| compound | space group | case | theory | result |
|---|---|---|---|---|
| TaVMoP3 | P-6 | - | DFT (PBEsol) | density of electronic states g(E) within roughly 0.2 eV on either side of the Fermi level 0.474 states/eV per atom; isotropically averaged Drude plasma energy 3.544 eV; free-carrier plasma energy in the ab plane 3.435 eV; ħω_p,c 3.752 eV; direction-averaged ρλ 15.19 10⁻¹⁶ Ω m²; product of resistivity and electron mean free path in the ab plane 15.14 10⁻¹⁶ Ω m² |
| ordered InAs₀.₅Sb₀.₅ | No. 115 | - | r2SCAN meta-GGA | density of electronic states g(E) within roughly 0.2 eV on either side of the Fermi level 0.397 states/eV per atom; average electron speed at the Fermi level 9.979 10⁵ m/s |
| A15 Nb₃Ge | - | - | r2SCAN meta-GGA | density of electronic states g(E) within roughly 0.2 eV on either side of the Fermi level 1.292 states/eV per atom |
| InZr₂B | No. 194 | +4.5% shear strain between [11-20] and [1-100] | DFT-LDA | density of electronic states g(E) within roughly 0.2 eV on either side of the Fermi level 0.740 states/eV per atom; total energy per atom referenced to zero strain 7.165 meV atom⁻¹; shear component of the stress tensor 2.574 GPa |